Calculated properties

| crystal | symmetry | case | theory | remark | result | measured |
|---|---|---|---|---|---|---|
| La2FeAlO6 | P4/mmm | P = 1.5 GPa | MACE-MPA-0 (machine-learned potential) | - | volume 11.6 Å³/atom | - |
| HfZr2TiO8 | Pm | -0.5% (010) biaxial strain | DFT-PBE | - | lattice constant a 5.380 Å; lattice constant b 3.467 Å; lattice constant c 7.593 Å; density 6.490 g/cm³; mean distance to the nearest neighbour 2.030 Å; shortest distance from Zr to its first shell of neighbours 2.063 Å | - |
| Cu2InGaO4 | P-3m1 | constrained to the Cu2InAlO4 lattice | DFT-PBEsol | - | bulk modulus 179 GPa | - |
| W2CuPt | Pmm2 | - | SevenNet-l3i5 (machine-learned potential) | - | formation energy 0.05 eV/atom | - |
| ordered Hf0.5Ti0.5C | P4/mmm | - | MACE-MPA-0 (machine-learned potential) | - | shear modulus (Hill average) 191.0 GPa; Young's modulus (Hill average) 454.7 GPa; elastic constant C11 498.3 GPa; elastic constant C12 147.0 GPa; elastic constant C13 94.39 GPa; elastic constant C33 535.8 GPa | - |
| Li2CdGeSe4 | I-42m | - | SevenNet-l3i5+D3(BJ) (machine-learned potential) | - | lowest optical phonon at the zone centre (negative if imaginary) 43.01 cm⁻¹ | - |
| SrPbTi2O6 | P4mm | - | SCAN | doubtful: it includes the strain energy of another functional's geometry | formation energy -3.05 eV/atom | - |
| CrVO3 | R3c | - | DFT-r2SCAN | - | density of states within about 0.2 eV of the Fermi level 0.276 states/eV per atom; spin polarisation near the Fermi level -100 %; largest spin moment on one atom 2.283 μB | - |
| In3Ga2AlN6 | Cm | uniaxial strain ε = -1% along [001] | DFT-PBE | - | longest distance from N to its first shell of neighbours 2.232 Å | - |
| hexagonal Y2O3 | P-3m1 | +3% (11-20) biaxial strain | DFT-PBEsol | - | strain normal to the (11-20) plane -2.692 % | - |
| CaHfS3 | P3m1 | - | DFT-r2SCAN | - | hole mass (harmonic mean over directions) 0.672 m_e | - |
| Ca3SnSe4 | Pmmm | - | MACE-MPA-0 (machine-learned potential) | - | lowest optical phonon at the zone centre (negative if imaginary) 44.47 cm⁻¹ | - |
| ordered Cd0.5Zn0.5Se | P3m1 | - | PBEsol+D3(BJ)+SOC | - | hole mass (harmonic mean over directions) 0.161 m_e | - |
| FeScO3 | R32 | - | MACE-MPA-0 (machine-learned potential) | not the ground state | lowest optical phonon at the zone centre (negative if imaginary) 129.3 cm⁻¹ | - |
| 33R-SiC | - | uniaxial strain ε = +0.5% along [1-100] | DFT-PBE | - | calculated band gap 1.96 eV | unstrained SiC (33R, R3m): band gap 3.0 eV (4.2 K) |
| Sn2Si4C5Ge | P3m1 | +3% biaxial strain in the (0001) plane, other dimensions held | DFT-PBE | - | mean distance to the nearest neighbour 2.009 Å; shortest distance from Si to its first shell of neighbours 1.902 Å; longest distance from Si to its first shell of neighbours 2.094 Å | - |
| Ag6GaSb | Pmm2 | -1.5% uniaxial strain along [100] | SevenNet-l3i5 (machine-learned potential) | - | volume 18.9 Å³/atom | - |
| PbSn9 | C2 | - | PET-OMat-S (machine-learned potential) | without LO-TO splitting | highest zone-center phonon frequency 121 cm-1 | - |
| TcN | P63/mmc | - | PET-MAD-S 1.6 (machine-learned potential) | - | volume 9.6 Å³/atom | - |
| NaLaHfSnO6 | I-4 | +1.6% uniaxial strain along [110] | PBE0@PBE | - | calculated band gap 6.84 eV | - |
| NbReB | Fmmm | - | DFT-PBE | - | volume 12.6 Å³/atom | - |
| Hf2CTa | Imm2 | - | DFT-PBEsol | - | formation energy -0.14 eV/atom | - |
| Re3VS5Se3 | P3m1 | - | PBE+D3(BJ) | - | density of states within about 0.4 eV of the Fermi level 0.753 states/eV per atom; largest spin moment on one atom 0.070 μB; spin polarisation near the Fermi level 1.18 % | - |
| NbMo3Se8 | Pmm2 | uniaxial strain ε = -3% along [001] | GFN1-xTB (tight binding) | doubtful: it relaxed to a cell whose proportions differ from the given one's by over 8% | volume 18.8 Å³/atom | - |
| hexagonal Rb3Sb | P63/mmc | uniaxial strain ε = -1.5% along [1-100] | DFT-PBEsol | - | energy relative to the unstrained cell 0.549 meV/atom; uniaxial stress, positive in tension -0.243 GPa | - |
| HfVTiO6 | P3m1 | - | DFT-PBEsol | - | density of states within about 0.2 eV of the Fermi level 0.306 states/eV per atom; spin polarisation near the Fermi level 100 %; largest spin moment on one atom 0.915 μB | - |
| GeSiN2O | Cc | +3% (010) biaxial strain | HSE06@PBE | - | calculated smallest direct gap 4.837 eV | - |
| TaTe4 | P4/mcc | - | WC | - | formation energy -0.27 eV/atom | - |
| Pt | Fm-3m | - | DFT-r2SCAN | - | elastic constant C44 53.97 GPa | C44 76.5 GPa (fcc) |
| RhCoNi2 | C2/m | - | SevenNet-l3i5 (machine-learned potential) | - | shear modulus (Hill average) 98.92 GPa; Young's modulus (Hill average) 262.6 GPa; Poisson's ratio (Hill average) 0.327; longitudinal speed of sound in a polycrystal 6.224 km/s; transverse speed of sound in a polycrystal 3.153 km/s; elastic Debye temperature 464.2 K | - |
| WN | P63/mmc | - | DFT-r2SCAN | - | density of states within about 0.2 eV of the Fermi level 0.632 states/eV per atom; mean Fermi velocity 4.415 10⁵ m/s; shear modulus (Hill average) 119.7 GPa; Young's modulus (Hill average) 325.6 GPa; elastic constant C11 611.6 GPa; elastic constant C12 254.8 GPa | WN (phase not stated): Young's modulus 390 GPa (single crystal) |
| BaSrTi2O6 | Amm2 | applied [010]–[001] shear of +3.6% | rigid-ion Morse (force field) | doubtful | energy relative to the unstrained cell 2.720 meV/atom; shear stress 1.954 GPa | - |